formula	symmetry	system	functional	remark	result
Rh	Fm-3m	H trapped at a vacancy, H next to 3 Rh, including the vacancy's formation, H taken from H2 gas	r²SCAN+rVV10 on rescaled r²SCAN geometries	not checked against measurements	solution energy (without zero-point energy) 1.73 eV; solution energy (with zero-point energy from r2SCAN) 1.76 eV
bare α-Al2O3(0001)	-	Mo atom (in Cl4Mo; bonded to 4 Cl, and to 3 O of the surface) of the adsorbed product of the step MoCl5 → MoCl4* + Cl*, coverage 0.73 per nm²	r²SCAN ΔSCF on r²SCAN+rVV10 geometries	not checked against measurements; the product may have lower forms; less sure, as electrons probably drifted into a level that the hole pulls down; about the mean of a spin-split line; functionals disagree widely; less sure for a transition metal in a compound	core-level Mo 3d5/2 binding-energy shift (relative to Mo bonded to 6 C in gaseous hexacarbonylmolybdenum) 2.05 eV; final-state (screening) part of the Mo 3d5/2 shift (relative to Mo bonded to 6 C in gaseous hexacarbonylmolybdenum) -1.34 eV
silicon dangling bond backed by two Si and one O near the interface of SiO₂ on Si₀.₇₅Ge₀.₂₅(001) biaxially strained to Si	-	0.7 Å into the Si0.75Ge0.25 from interface 2, total charge 0, reaction: Si-H + HF → Si-F + H2	RPBE	one path at one site in one model; an end point may not be fully relaxed; not checked against measurements	forward barrier 1.20 eV
the aqueous equilibrium [Ce(H2O)9]⁴⁺ + C4H4O6²⁻ ⇌ [Ce(C4H4O6)(H2O)6]²⁺ + 3 H2O	-	ligand, in any protonation state: L-tartrate	r²SCAN-D4/SMD//B3LYP-D4 with 12 explicit outer waters	the same calculation in ωB97M-V/SMD missed its lab check; the method's mean absolute error on like measurements is 1.9 log units	log10 of the binding constant at 25 °C 13.9